Calculated properties

formula, symmetry, system, method, remark, result
MgCuO2, Cmme, "neutral O vacancy (6-fold site), 32-atom cell, from the pure elements", DFT-HSE06, doubtful: it includes the strain energy of another functional's geometry, E_f 3.09 eV
In7GaSe5S3, Pm, "sheet, 1 layer", r2SCAN+rVV10, -, calculated direct band gap 2.106 eV
ZrSn4S2Se8, P3m1, "neutral vacant Se site (site 5 of 8), 45-atom cell", r2SCAN+D3(BJ), -, mean outward relaxation of the nearest neighbours around the defect 0.071 Å; largest host-atom relaxation distance 0.537 Å
Ag3GeS4, Pmn21, -, DFT-HSE06, -, D(E) averaged from about 0.4 eV below to about 0.4 eV above E_F 0.508 states/eV per atom
HfPt2Si2, I4/mmm, "neutral vacant Hf site, 25-atom cell", AM05, -, D(E) averaged from about 0.4 eV below to about 0.4 eV above E_F 0.530 states/eV per atom
Nb6SnS8, P-3, "Cl at the S position (4-fold site), 1 in 24", DFT-PBEsol, -, D(E) averaged from about 0.4 eV below to about 0.4 eV above E_F 0.340 states/eV per atom
NaNiAsO4, R-3, "Cl at the O position (3-fold site), 1 in 24", DFT-r2SCAN, -, calculated largest spacing between adjacent energy levels near the Fermi level 1.019 eV; calculated electronic gap between occupied and empty levels 1.019 eV
MgBe2P2, P-3m1, "(10-11) slab, 14.0 Å film", DFT-r2SCAN, -, E_vac − E_VBM 4.30 eV
Mg2Sc2Ir4B, I4/mmm, "(101) slab, 9.4 Å film", DFT-HSE06, -, WF 4.03 eV
PdCrO4, I4_1md, "(110) slab, 4.5 Å film", DFT (LDA), doubtful: it includes the strain energy of another functional's geometry, surface formation energy 0.73 J/m2
Co3PtNi2, I4_1/amd, "(001) slab, 10.5 Å film", SOGGA, doubtful, spin polarization P close to the Fermi level -79.05 %
K2NiCl4, I4/mmm, "(100) slab, 11.8 Å film", DFT-r2SCAN, -, E_vac − E_VBM 5.96 eV